DFT results

- Fe$_{3}$IrSi$_{4}$ (R3): LAK electronic density of states near the Fermi level (within about 0.2 eV) 0.432 states/eV per atom, DOS spin polarization near E$_{F}$ -35.71 %, maximum atom-resolved spin moment 1.586 μ_B
- TiNiZn$_{5}$ (P4/mmm), +1.6% (001) biaxial strain: r²SCAN (remark: doubtful) ΔE vs. the undeformed cell 1.358 meV atom⁻¹
- Sr$_{4}$Al$_{2}$Ge$_{2}$AsP (Pm): PBEsol E$_{f}$ -0.71 eV atom⁻¹
- Au8Ba2Bi3As (Pm): PBEsol average of the 10 shortest interatomic distances from the As site 3.023 angstrom